DFT results

Compound, Symmetry, Case, Method, Remark, Result, measured
rock-salt HfC, Fm-3m, -, DFT (PBEsol), -, orientationally averaged unscreened plasma frequency 3.556 eV; ⟨ρλ⟩ (orientational average) 26.94 10⁻¹⁶ Ω m²; Hill-averaged Poisson ratio 0.194; longitudinal wave velocity of the polycrystalline aggregate 6.248 km/s; transverse elastic wave velocity in the polycrystal 3.852 km/s; Debye temperature from elastic wave velocities 549.3 K, "Poisson's ratio 0.18 (cubic), Debye temperature 461 K (NaCl type, 298 K, diffraction, X-ray Debye-Waller factors)"
Mg3In2, R-3m, -, DFT (PBEsol), -, "orientationally averaged unscreened plasma frequency 8.666 eV; ħω_p,ab 8.683 eV; c-axis Drude plasma frequency 8.633 eV; ⟨ρλ⟩ (orientational average) 8.258 10⁻¹⁶ Ω m²; ab-plane ρ × λ 8.207 10⁻¹⁶ Ω m²; c-axis resistivity–mean free path product 8.363 10⁻¹⁶ Ω m²", -
PtGe, P6₃mc, -, DFT (r2SCAN), -, "orientationally averaged unscreened plasma frequency 4.983 eV; ħω_p,ab 4.297 eV; c-axis Drude plasma frequency 6.128 eV; ⟨ρλ⟩ (orientational average) 15.03 10⁻¹⁶ Ω m²; ab-plane ρ × λ 17.95 10⁻¹⁶ Ω m²; c-axis resistivity–mean free path product 11.33 10⁻¹⁶ Ω m²", -
B2 SiOs, -, -, AM05, -, orientationally averaged unscreened plasma frequency 6.084 eV; ⟨ρλ⟩ (orientational average) 16.08 10⁻¹⁶ Ω m²; Hill-averaged Poisson ratio 0.299; longitudinal wave velocity of the polycrystalline aggregate 6.054 km/s; transverse elastic wave velocity in the polycrystal 3.244 km/s; Debye temperature from elastic wave velocities 463.8 K, -
L12 PtCu₃, -, at 9 gigapascals, DFT (PBEsol), -, orientationally averaged unscreened plasma frequency 6.785 eV; ⟨ρλ⟩ (orientational average) 8.270 10⁻¹⁶ Ω m², -
fcc Ca, Fm-3m, +2% biaxial strain in the (111) plane, AM05, doubtful, "orientationally averaged unscreened plasma frequency 3.963 eV; ħω_p,ab 4.077 eV", -
delafossite PtCoO₂, -, biaxially strained by +3% in the (0001) plane, DFT (r2SCAN), -, "orientationally averaged unscreened plasma frequency 4.715 eV; ħω_p,ab 5.774 eV; ⟨ρλ⟩ (orientational average) 23.03 10⁻¹⁶ Ω m²; ab-plane ρ × λ 15.36 10⁻¹⁶ Ω m²; total energy per atom referenced to zero strain 25.94 meV/atom; average of the two in-plane principal stresses (tension taken as positive) 12.68 GPa", -
TaMo3, P4/mmm, -, DFT (PBEsol), -, "orientationally averaged unscreened plasma frequency 7.790 eV; ħω_p,ab 7.780 eV; c-axis Drude plasma frequency 7.809 eV; ⟨ρλ⟩ (orientational average) 7.170 10⁻¹⁶ Ω m²; ab-plane ρ × λ 7.191 10⁻¹⁶ Ω m²; c-axis resistivity–mean free path product 7.126 10⁻¹⁶ Ω m²", -
SnIn₂, Fm3̄m, fixed AuIn₂ cell, DFT (r2SCAN), -, orientationally averaged unscreened plasma frequency 6.322 eV; ⟨ρλ⟩ (orientational average) 16.76 10⁻¹⁶ Ω m², -
B1 LaSb, -, -, DFT (PBEsol), -, orientationally averaged unscreened plasma frequency 1.614 eV; ⟨ρλ⟩ (orientational average) 97.30 10⁻¹⁶ Ω m²; average Fermi velocity 5.398 10⁵ m/s, -
LaCuSi, P63/mmc, -, DFT (r2SCAN), -, "orientationally averaged unscreened plasma frequency 2.306 eV; ħω_p,ab 2.650 eV; c-axis Drude plasma frequency 1.379 eV; ⟨ρλ⟩ (orientational average) 41.75 10⁻¹⁶ Ω m²; ab-plane ρ × λ 33.54 10⁻¹⁶ Ω m²; c-axis resistivity–mean free path product 81.74 10⁻¹⁶ Ω m²", -
rhombohedral Sb, R-3m, "-2.25% biaxial strain in the (10-10) plane, other dimensions held", DFT (PBEsol), doubtful, orientationally averaged unscreened plasma frequency 3.087 eV, -